Computed values

With r2SCAN, we obtain for AlRu in Pm-3m (triaxial tension, σ_1 = σ_2 = σ_3) a 3B (3 × bulk modulus) of 665 GPa.

Calculations on O at an interstitial site in the Σ9(114)[1-10] symmetric tilt grain boundary of bcc Mo (O at one atom per 0.21 nm² of GB, loading along the GB normal at 0 K, no Poisson relaxation, 36-site bicrystal cell, narrowest dimension 4.5 Å, GB separation 14 Å, strain from clean bicrystal length L_0, σ > 0 in tension) with r2SCAN yield a normal traction at 0% strain of -7.0 GPa, a normal traction at 3% strain of 4.9 GPa, a normal traction at 6% strain of 14.6 GPa, a normal traction at 9% strain of 21.8 GPa, a normal traction at 9.75% strain of 18.7 GPa and a normal traction at 10.5% strain of 19.2 GPa.

Calculations on the aqueous cleavage of the Si-O bond of Si(OH)3-OGa(OH)2(H2O) (a cluster model of a silicate of Ga) by H3PO4 (3 further explicit waters, etchant at 1 mol/L, associative path) with PBE0-D3(BJ)/SMD//B3LYP-D4 (remark: this method missed its lab check; in ωB97M-V/SMD it lies below a neighboring minimum, so is no barrier from that side; includes the metal's uptake of water; the metal may hold too few waters; forms with a further bridge, which can be much lower, were left out) yield a Gibbs energy of the Si–O cleavage transition state (TS2) at 25 °C measured from the reactants at infinite separation of 27.8 kJ mol⁻¹.

Calculations on tricarbonyl(trimethylenemethane)ruthenium adsorbed on a full inhibitor layer of butanethiol (bound by BuSH → C4H9S* + H*; 5.1 per nm²), less one molecule per cell, on bare C54 TiSi2(001) surface (1.57 nm² surface unit cell) with transition-state theory on optB88-vdW//r2SCAN+rVV10 (remark: not checked against measurements; the slab has a lower form; with estimated vibrations) yield an Arrhenius activation energy for molecular desorption (250 °C) of 0.60 eV, a log10 k_des (k_des in s⁻¹) for desorption of the intact molecule at 150 °C of 10.4, a log10 k_des (k_des in s⁻¹) for desorption of the intact molecule at 250 °C of 11.8 and a log10 k_des (k_des in s⁻¹) for desorption of the intact molecule at 350 °C of 12.7.

With r2SCAN+rVV10 with HSE06 band edges + a hydrogenic model with r2SCAN's band mass, we obtain for antimony replacing selenium in 2H-MoSe2 in P63/mmc (remark: this method missed its lab check) a transition level ε(0/−) measured from the VBM of 0.08 eV and a transition level ε(0/−) measured down from the CBM of 1.31 eV.

Calculations on a single Cu adatom on one layer of pseudomorphic Co on Cu(111) with r2SCAN+rVV10 (remark: this method missed its lab check on metal adatoms; the added element's arrangement is assumed) yield an E_ad, free-atom reference (negative for exothermic adsorption) of -3.623 eV.

Calculations on a neutral Se atom interacting with a neutral Lu atom in vacuum (lowest electronic state found, relative to the separated-atom limit) with scalar-relativistic LDA (remark: not checked against measurements) yield an interatomic potential at 0.8 Å of 485.7 eV, an interatomic potential at 0.9 Å of 297.6 eV, an interatomic potential at 1 Å of 186.1 eV, an interatomic potential at 1.1 Å of 117.5 eV, an interatomic potential at 1.2 Å of 74.73 eV and an interatomic potential at 1.3 Å of 48.01 eV.

With r2SCAN, we obtain for SiGe (F-43m) with Sb on 3.7% of the Ge sites (8.7×10²⁰ cm⁻³) (ordered alloy, periodic array of neutral dopants, at the undoped r2SCAN lattice) (remark: not checked against measurements) an average linear lattice strain if the cell were allowed to relax of 0.246 %, a (Δa/a)/N_dopant of 2.83 Å3 and a calculated band gap change due to dopant-induced lattice strain alone of 0.011 eV.

Calculations on I in place of one Si atom 2.6 Å below the Si-terminated MnP-type RhSi(011) surface (axes b < a < c) with RPBE on rescaled rev-vdW-DF2 geometries (remark: the same calculation in rev-vdW-DF2 missed its lab check on pure metals; reference state: a whole plane shifted sideways, so it may depend on the slab's size) yield a solute segregation energy (zero at the corresponding site 4.2 Å deep, negative where this site is more stable) of 0.49 eV.

With r2SCAN-D4//ωB97X-D3(BJ), we obtain for the gas-phase dissociative electron attachment e⁻ + InH2(NH3) → InH(NH3) + H⁻ (remark: not checked against measurements) a thermochemical threshold E_th(0 K) of 1.09 eV.

Calculations on BH3 adsorbed on α-quartz SiO2(0001) with 9.7 geminal silanols per nm² (coverage 0.70 per nm², intact) with r2SCAN+rVV10 (remark: this method missed its lab check; counts from the monomer, though the vapour can be largely dimers) yield an adsorption energy E_ads (negative = exothermic) of -0.95 eV.

With r2SCAN, we obtain for an O atom (bonded to 2 In and 2 Zn; 3.92 Å from the defect) at an O vacancy (charge +2; the missing O was bonded to 1 In, 2 Ga and 1 Zn; nearest metals Ga at 1.9 Å, Ga at 2.0 Å, Zn at 2.1 Å, In at 2.5 Å and Zn at 3.7 Å) in low-density a-InGaZnO4 model with ρ = 5.24 g·cm⁻³ (remark: not checked against measurements; a learned potential made the glass; includes a lasting rearrangement of the glass; without the cell's charged background, about 0.2 eV higher per unit of positive charge; with the core hole its sign may differ) a ΔE_B(O 1s, initial state) with respect to the pristine-film O average of -0.14 eV and an initial-state O 1s core-level binding energy shift relative to the same atom in the defect-free structure of 0.16 eV.

Calculations on SiCl4 on the fully Si–F terminated Si(111) surface (coverage 0.87 × 10¹⁴ cm⁻², molecular state) with HSE06-D3//r2SCAN+rVV10 (remark: not checked against measurements; an idealized termination) yield an adsorption energy E_ads (negative = exothermic) of -0.35 eV.

Calculations on a surface Ru atom (bonded to 9 Ru, and to O of the adsorbate; 1.2 Å below the adsorbate-free surface's top heavy atom) beside intact adsorbed acetic acid on Ru(0001), with a quarter layer of O in hcp hollows (2×2) (coverage 0.99 per nm²) with r2SCAN on r2SCAN+rVV10 geometries yield an atoms-in-molecules (AIM) charge on Ru in the ground state of 0.18 e and a Bader charge of Ru with the core hole (hole charge included) of -0.12 e.

With r2SCAN+rVV10, we obtain for the reaction Si-O + HCl → Si-Cl + H-O of one molecule with one Si-O bond in porous methylated silica glass (SiCOH) containing two CH3 groups per three Si (modeled by Si27C18O45H54) (at one 1.63 Å bond picked for a low product, with the attacked Si bonded to 3 O and 1 C, and the leaving O to 2 Si at an angle of 151° to the bond, before the molecule comes) (remark: the glass is a bond-switching model) an attacked-Si Bader charge of 3.16 e and a Bader charge on the leaving O atom of -1.65 e.

Calculations on the cyclo-CH2CH2CHCHCH adsorption structure on Rh(211) with rev-vdW-DF2 (remark: this method missed its lab check) yield a formation energy referenced to gas-phase CH4 and H2 of 3.11 eV.

With HSE06 on r2SCAN+rVV10 geometries, we obtain for wurtzite AlN with Zr on 6.25% of the cation sites and compensating vacancies on 2.08% of the cation sites ((0001) film at +2% biaxial strain, one quasi-random Al44Zr3N48 cell) (remark: this method missed its lab check) a calculated bandgap (counting any defect levels) of 3.8 eV.

With harmonic transition-state theory on rev-vdW-DF2, we obtain for the reaction Ni(Me-amd)* + O* → Ni* + CH3NC(CH3)(O)NCH3* on Ni(111) (Me-amd: N,N'-dimethylacetamidinate) (remark: this method missed its lab check on barriers) a log₁₀(k_1/s⁻¹), forward step, per site with θ = 1 for each adsorbed reactant, T = 200 °C of -8.2, a log₁₀(k_1/s⁻¹), forward step, per site with θ = 1 for each adsorbed reactant, T = 300 °C of -4.6, a log₁₀(k_1/s⁻¹), forward step, per site with θ = 1 for each adsorbed reactant, T = 400 °C of -2.1 and a log10 of the reverse rate coefficient in s⁻¹ per surface site at 300 °C, for unit coverages of the reacting species of 9.1.

Calculations on an O atom (bonded to 2 Ga and 1 Zn; 3.12 Å from the defect) at an O vacancy (charge +2; the missing O was bonded to 1 In, 1 Ga and 2 Zn; nearest metals In at 2.4 Å, Zn at 2.5 Å, Zn at 2.8 Å, Ga at 3.0 Å and Ga at 3.3 Å) in amorphous In-Ga-Zn oxide (In:Ga:Zn = 1:3:2) with r2SCAN (remark: not checked against measurements; a learned potential made the glass; without the cell's charged background, about 0.2 eV higher per unit of positive charge; with the core hole its sign may differ) yield a ΔE_B(O 1s, initial state) with respect to the pristine-film O average of 0.44 eV and an initial-state O 1s core-level binding energy shift relative to the same atom in the defect-free structure of 0.23 eV.

Calculations on a free-standing ZrO2 slab (parent phase: polar orthorhombic Pca21, orientation: (111), cation layers: 5) (substitutions of 2 N for 3 O on both sides, 1 per 46 Å² cell on each, polar c-axis) with PBEsol on r2SCAN+rVV10 geometries (remark: not checked against measurements; includes the effect of the field from its faces' net charge; it may have no barrier to the lower form; only metastable) yield a slab excess energy over the bulk crystal and isolated NH3 and H2O at 0 K, divided by the combined area of both faces of 2.928 J/m², an E_rel w.r.t. bulk monoclinic P21/c, NH3(g) and H2O(g) at 0 K of 888.5 meV per cation and a formation energy from the clean slab per 2 N substituted for 3 O (NH3 consumed, H2O released, negative if exothermic) of 4.675 eV.

Calculations on the gas-phase reaction B(OEt)3 + NH3 → B(NH2)(OEt)2 + EtOH with ωB97M-V//PBE0-D3(BJ) (remark: not checked against measurements; the barrier from the reactants' complex may be much higher) yield a Δ‡H (one step, 298 K, from separated reactants) of 101.8 kJ mol⁻¹, a Gibbs free energy of activation at 298 K and 1 bar (one step, relative to separated reactants) of 147 kJ mol⁻¹, a Gibbs free energy of activation at 500 K and 1 bar (one step, relative to separated reactants) of 178 kJ mol⁻¹ and a Gibbs free energy of activation at 700 K and 1 bar (one step, relative to separated reactants) of 209 kJ mol⁻¹.

With detailed balance with unit sticking on optB88-vdW//rev-vdW-DF2, we obtain for cyclo[C(CHCH3)CHCHCHCH] on the Si termination of IrSi(011) (axis setting b < a < c) (remark: the same calculation in rev-vdW-DF2 missed its lab check on binding energies) a log10 of the desorption rate constant in s⁻¹ at 200 °C of -3.3, a log10 of the desorption rate constant in s⁻¹ at 300 °C of 0.7 and a log10 of the desorption rate constant in s⁻¹ at 400 °C of 3.4.

Calculations on MoH2Cp adsorbed on Si-terminated hexagonal MoSi2(10-11) with RPBE//rev-vdW-DF2 (remark: the same calculation in rev-vdW-DF2 missed its lab check) yield a reaction energy of formation from solid molybdenum, gaseous CH4 and gaseous H2 of 5.04 eV.

With r2SCAN with a full core hole, we obtain for an O atom (neighbours Ga at 1.86 Å (which has 4 O), Zn at 1.92 Å (3 O), Zn at 2.13 Å (4 O), In at 2.29 Å (6 O); 2.5 Å from the defect) at an O vacancy (charge +2; the missing O was bonded to 1 Ga and 3 Zn; nearest metals Zn at 2.2 Å, Ga at 2.5 Å, Zn at 2.6 Å, Zn at 2.7 Å and Zn at 3.4 Å) in amorphous InGaZnO_x (In/Ga/Zn molar ratio 1/3/6) (convolved with a 1 eV broadening function, energies calibrated on the observed peak of ZnO) (remark: not checked against measurements; a learned potential made the glass) a maximum cross-section σ_max of the 1st of 3 O K-edge absorption peaks of 1.37 Mb, a σ_abs at O K-edge peak 2 of 3 of 0.68 Mb and an O K-edge XANES peak cross-section (peak 3 of 3) of 0.49 Mb.